First-principles data

Calculations on the (001) surface of Ru3AuAl4 intermetallic [P4/mmm, #123] with r²SCAN yield a surface energy of 1.4 J/m2.
Calculations on La12Ga20O47Se(1-11) [P1, #1] with r²SCAN yield a surface energy of 1.1 J/m2.
With r²SCAN, we obtain for the (010) surface of Mn5Ga3 intermetallic [Cmmm, #65] a surface energy of 1.4 J/m2.
Calculations on the (10-11) surface of Sr2Mg7 intermetallic [R-3m, #166] with r²SCAN yield a surface energy of 0.7 J/m2.
With r²SCAN, we obtain for the (102) surface of AgZn2InPo4 [I-42m] a surface energy of 0.2 J/m2.
With r²SCAN, we obtain for BaTeO3(001) [P21/m, #11] a surface energy of 0.2 J/m2.
With r²SCAN, we obtain for the (21-31) surface of La3Ga5ZrO14 (lanthanum gallium zirconium oxide) [P321, #150] a surface energy of 1.2 J/m2.
With GGA-PBEsol, we obtain for La17Sc6SbO36(001) [P1, #1] a surface energy of 0.9 J/m2.